With r2SCAN+rVV10, we obtain for a neutral Nb vacancy (site 2 of 5) in Nb14FePt (space group P4/mmm) (32-atom cell, from the pure elements) (remark: doubtful: the cells may be in different spin or electronic states, so their differences needn't come from the stated change) a defect formation energy of 2.2 eV.
With PBEsol, we obtain for a neutral W vacancy in ZnWF6 (space group R-3) (32-atom cell, from the pure elements) a defect formation energy of 0.7 eV.
Calculations on neutral antisite chromium on the aluminum sublattice in Al1 Cr1 S4 Zn1 (space group Imma, orthorhombic) (28-site supercell, all Δμ = 0 relative to the elemental phases) with PET-OMat-S (machine-learned potential) yield a defect formation energy of 0.9 eV.
Calculations on a neutral scandium vacancy (site 1 of 2) in Bi1 Sb1 Sc2 Te6 (space group Cm, monoclinic) (30-site supercell, all Δμ = 0 relative to the elemental phases) with HSE06+D3(BJ) (remark: doubtful: it includes the strain energy of another functional's geometry) yield a defect formation energy of 6.0 eV.
With PET-OMat-S (machine-learned potential), we obtain for a neutral Si-on-C antisite in Ti4GaSiC2 (space group P-6m2) (32-atom cell, from the pure elements) a defect formation energy of 3.7 eV.
With GAM, we obtain for a neutral potassium vacancy in Cs1 K1 Sb3 (space group Fmmm, orthorhombic) (30-site supercell, all Δμ = 0 relative to the elemental phases) a defect formation energy of 1.2 eV.
Calculations on neutral antisite calcium on the lead sublattice in Ca1 Pb3 (space group Pm-3m, cubic) (32-atom simulation cell, Ca-rich chemical potentials) with PBEsol yield a defect formation energy of -0.8 eV.
Calculations on a neutral Sb vacancy (site 2 of 4) in GaAl7As4Sb4 (space group R3m) (48-atom cell, from the pure elements) with SOGGA (remark: doubtful: it includes the strain energy of another functional's geometry) yield a defect formation energy of 2.4 eV.
Calculations on a neutral Se-on-Mo antisite in MoCu3Se4 (space group P-43m) (32-atom cell, from the pure elements) with PBEsol yield a defect formation energy of 1.8 eV.
With mBEEF, we obtain for a neutral yttrium vacancy (next to 3 Sb and 3 Te) in Sb3 Sn1 Te4 Y8 (space group R-3m, rhombohedral) (32-site supercell, all Δμ = 0 relative to the elemental phases) (remark: doubtful: it includes the strain energy of another functional's geometry) a defect formation energy of 1.8 eV.
With PBEsol, we obtain for a neutral Ta-on-Mo antisite in Ta2Mo (space group P-3m1) (36-atom cell, Ta-rich) a defect formation energy of 0.0 eV.
Calculations on a neutral boron vacancy in Al2 B1 In1 P4 (space group R3m, rhombohedral) (32-site supercell, all Δμ = 0 relative to the elemental phases) with MACE-MPA-0 (machine-learned potential) yield a defect formation energy of -0.4 eV.
With r2SCAN+D3(BJ), we obtain for a neutral selenium vacancy in Mo3 S6 Se2 Ti1 (space group Pmm2, orthorhombic) (48-site supercell, all Δμ = 0 relative to the elemental phases) a defect formation energy of 3.0 eV.
Calculations on neutral antisite tungsten on the zinc sublattice in Rh3 W2 Zn1 (space group P4/mmm, tetragonal) (24-site supercell, all Δμ = 0 relative to the elemental phases) with PET-OMat-S (machine-learned potential) yield a defect formation energy of 1.3 eV.
With r2SCAN+rVV10, we obtain for neutral antisite platinum on the nickel sublattice in Co2 Fe2 Ni1 Pt1 (space group P3m1, trigonal) (36-site supercell, all Δμ = 0 relative to the elemental phases) a defect formation energy of 0.0 eV.
With PBEsol, we obtain for neutral antisite gallium on the zirconium sublattice (site 1 of 2) in Ga1 N2 Sn1 Zr4 (space group P-6m2, hexagonal) (32-site supercell, all Δμ = 0 relative to the elemental phases) (remark: doubtful) a defect formation energy of 3.6 eV.
With PET-OMat-S (machine-learned potential), we obtain for a neutral Pb-on-Se antisite (site 4 of 4) in MgPb2Se3 (space group P-3m1) (48-atom cell, from the pure elements) a defect formation energy of 3.4 eV.
Calculations on the neutral barium self-interstitial in Al1 Ba4 Zn1 (space group P4/mmm, tetragonal) (24-site supercell, all Δμ = 0 relative to the elemental phases) with HSE06 (remark: doubtful: it includes the strain energy of another functional's geometry) yield a defect formation energy of 1.4 eV.
With PBEsol, we obtain for a neutral carbon interstitial defect in Al3 Ca2 Pt1 (space group R-3m, rhombohedral) (24-site supercell, all Δμ = 0 relative to the elemental phases) a defect formation energy of 2.3 eV.
With r2SCAN, we obtain for neutral antisite platinum on the rhodium sublattice in Ca6 Pt1 Rh1 (space group P-31c, trigonal) (32-site supercell, all Δμ = 0 relative to the elemental phases) a defect formation energy of -1.3 eV.
Calculations on a neutral O interstitial in Mg5Zn2In (space group Fmmm) (32-atom cell, from the pure elements) with MS1 (remark: doubtful: it includes the strain energy of another functional's geometry) yield a defect formation energy of -4.2 eV.
With BLYP, we obtain for a neutral fluorine vacancy (site 2 of 3) in Ag1 F5 Rh1 (space group C2/c, monoclinic) (28-site supercell, all Δμ = 0 relative to the elemental phases) (remark: doubtful: it includes the strain energy of another functional's geometry) a defect formation energy of 2.5 eV.
With r2SCAN+SOC, we obtain for a neutral phosphorus vacancy in As3 La8 N1 P3 (space group R-3m, rhombohedral) (30-site supercell, all Δμ = 0 relative to the elemental phases) (remark: doubtful: it includes the strain energy of another functional's geometry) a defect formation energy of 3.9 eV.
With PBEsol, we obtain for a neutral boron interstitial defect in Co6 Fe5 Mn1 (space group Immm, orthorhombic) (24-site supercell, all Δμ = 0 relative to the elemental phases) a defect formation energy of 1.3 eV.
Calculations on a neutral strontium vacancy in In1 P1 Sr1 (space group P3m1, trigonal) (27-site supercell, all Δμ = 0 relative to the elemental phases) with PBEsol (remark: doubtful) yield a defect formation energy of 3.2 eV.
With r2SCAN, we obtain for a neutral H interstitial in Ga4Al4P7As (space group P1) (32-atom cell, from the pure elements) a defect formation energy of 2.0 eV.
Calculations on a neutral germanium vacancy (site 2 of 7) in Ge7 Si2 Sn3 (space group Cm, monoclinic) (36-site supercell, all Δμ = 0 relative to the elemental phases) with r2SCAN yield a defect formation energy of 1.8 eV.
With PBEsol, we obtain for a neutral germanium vacancy (next to 2 Co and 2 Ru) in Co3 Ge4 La2 Ru1 (space group P-4m2, tetragonal) (30-site supercell, all Δμ = 0 relative to the elemental phases) a defect formation energy of 3.0 eV.
With mBEEF, we obtain for a neutral aluminum vacancy (next to 2 Ag, 8 Al and 2 Cu) in Ag1 Al9 Cu1 Ti1 (space group P4mm, tetragonal) (24-site supercell, all Δμ = 0 relative to the elemental phases) (remark: doubtful: it includes the strain energy of another functional's geometry) a defect formation energy of 0.4 eV.
Calculations on a neutral Ge vacancy in GeSi4 (space group I41/a) (40-atom cell, Si-rich) with PBEsol (remark: doubtful: the cells may differ in a second way, such as a distortion that only some of them made, so their differences needn't come from the stated change) yield a defect formation energy of 3.7 eV.
With HSE06, we obtain for neutral antisite cesium on the potassium sublattice in Cd2 Cs1 K1 P2 (space group P-3m1, trigonal) (24-site supercell, all Δμ = 0 relative to the elemental phases) (remark: doubtful: it includes the strain energy of another functional's geometry) a defect formation energy of 0.4 eV.
Calculations on neutral antisite palladium on the antimony sublattice in Pd5 Sb1 Ti1 (space group P4/mmm, tetragonal) (28-site supercell, all Δμ = 0 relative to the elemental phases) with HSE06 (remark: doubtful: it includes the strain energy of another functional's geometry) yield a defect formation energy of 0.6 eV.